DFT results

Compound & Theory & Remark & ΔE$_{m}$, O interstitial [eV] \\
\hline
O diffusion in bulk fcc Ir & GGA-PBEsol & the same calculation in r2SCAN missed its lab check & 2.35 \\